r²SCAN+rVV10 shifted to the HSE06 gap gives Sr<sub>2</sub>CaAsN in No. 123 a calculated absorption onset relative to the band gap of 0.06 eV, an E<sub>onset</sub> (direct absorption, α = 10/μm) of 2.33 eV, an α at 589 nm (direct transitions only) of 4.4 per μm and an ideal PCE at 0.5 μm absorber thickness (direct transitions only) of 27.3 %.
DFT (r2SCAN) predicts that CaNpTiO<sub>6</sub> in No. 163 has a calculated E<sub>g</sub>^dir of 1.94 eV and a calculated energy gap including spin-orbit interaction of 1.71 eV.
hybrid DFT (HSE06) gives MgPtSc<sub>2</sub>O<sub>6</sub> in No. 148 a calculated E<sub>g</sub>^dir of 3.97 eV, a calculated energy gap including spin-orbit interaction of 4.00 eV and a calculated lowest direct energy gap with spin–orbit effects of 4.00 eV.
r²SCAN+rVV10 shifted to the HSE06 gap gives C<sub>3</sub>HF<sub>6</sub>KO<sub>4</sub>S<sub>2</sub> in No. 15 a RI (long-wavelength limit) of 1.57, an ε<sub>∞</sub> of 2.45, a real refractive index (589 nm) of 1.58, a zero-frequency electronic birefringence Δn(0) of 0.110, a birefringence at 589 nm of 0.120 and a constringence of 56.
DFT (r2SCAN) gives YHfZr<sub>2</sub>N<sub>4</sub> in No. 160 an absorption cross section per unit volume of a small sphere in water from 400 to 700 nm of 60 μm²/μm³ and an absorption cross section per unit volume of a small sphere in water from 700 to 1350 nm of 1.5 μm²/μm³.
DFT (r2SCAN) gives Rb<sub>5</sub>Pu<sub>3</sub>O<sub>12</sub> in No. 189 a N(E<sub>F</sub>) with SOC of 0.27 per eV per atom.
DFT (r2SCAN) gives Mg<sub>8</sub>Bi in No. 139 an average volume of magnesium atoms by Bader partitioning of 19.6 Å³ and an average volume of bismuth atoms by Bader partitioning of 53.6 Å³.
r²SCAN+rVV10 shifted to the HSE06 gap predicts that C3H3AgN2 in Pbca has a refractive index at 589 nm for light polarized along a of 2.04, a refractive index for 589 nm light polarised parallel to the b-axis of 1.86 and a n (E ∥ c, λ = 589 nm) of 2.00.
r²SCAN+rVV10 predicts that TeSe<sub>3</sub>O in No. 1 has an O 2p electron count per atom (filled states) of 4.8 and an occupied O 2p band center relative to the valence band maximum of -4.15 eV.
DFT (r2SCAN) gives MgHfZnIn in No. 47 a volume of 19.2 A^3/atom.
DFT (r2SCAN) gives BaMg<sub>2</sub>PtZn in No. 107 a volume of 24.3 A^3/atom.
hybrid DFT (HSE06) gives Fr2KMo3F12 in R-3m a maximum magnitude of the atomic-sphere moment μ(Mo) of 1.69 μB.
r²SCAN+U gives KVO(PO<sub>4</sub>) in No. 19 a mean Bader effective charge Q<sub>B</sub> of K of 0.90 e, a mean Bader effective charge Q<sub>B</sub> of V of 2.12 e, a mean Bader effective charge Q<sub>B</sub> of P of 3.87 e and a mean Bader effective charge Q<sub>B</sub> of O of -1.38 e.
r²SCAN+rVV10 predicts that LaZnBi<sub>2</sub> in No. 139 has a reflectance dip wavelength of 650 nm and a reflectivity at the dip of 54 %.
DFT (r2SCAN) predicts that Sr<sub>3</sub>Pd<sub>2</sub>Pt<sub>2</sub>Ga<sub>4</sub> in No. 164 has a volume of 23.5 A^3/atom.
DFT (r2SCAN) gives NbCo<sub>4</sub>Pt in No. 216 a Nb spin moment magnitude (with SOC) of 0.53 μB, a Co spin moment magnitude (with SOC) of 1.88 μB and a total spin mag. moment incl. SO coupling of 6.48 μB per formula unit.